First-principles data

[LC-ωPBE-D3(BJ)/SMD//B3LYP-D4] the aqueous cleavage of the Si-N bond of Si(NHSiH3)2F-NHSiH3 (a cluster model of silicon nitride) by HF with H3PO4, 3 further explicit waters, etchant at 1 mol/L, its parts already together, associative path (remark: this method missed its lab check): ΔG(INT4) vs. separated reactants (adduct, 25 °C) = -6.5 kJ mol⁻¹, ΔG of the fifth intermediate (adduct) vs. separated reactants at 25 °C = -53.9 kJ mol⁻¹
[ωB97M-V/C-PCM//B3LYP-D4] the aqueous cleavage of the Ge-O bond of Ge(OH)F2-OGe(OH)3 (a cluster model of GeO2) by H3PO4, 3 further explicit waters, etchant at 1 mol/L, associative path (remark: this method missed its lab check): ΔG(INT4) vs. separated reactants (adduct, 25 °C) = -15.5 kJ mol⁻¹
[LC-ωPBE-D3(BJ)/SMD//B3LYP-D4] Si-N cleavage reaction in silicon nitride wet etching by aqueous H2F3⁻ (model cluster Si(NH2)2(OH)-N(SiH3)2), plus 3 explicit H2O, etchant conc. 1 M, proceeding associatively (remark: this method missed its lab check): ΔG(INT4) vs. separated reactants (adduct, 25 °C) = -4.4 kJ mol⁻¹, ΔG of the fifth intermediate (adduct) vs. separated reactants at 25 °C = -16.2 kJ mol⁻¹, G_rel of the 6th TS (Si–N bond scission, T = 25 °C, zero at separated reactants) = -1.7 kJ mol⁻¹, relative free energy of the product complex (PC) at 25 °C, with the sum of the isolated reactants set to zero = -93.7 kJ mol⁻¹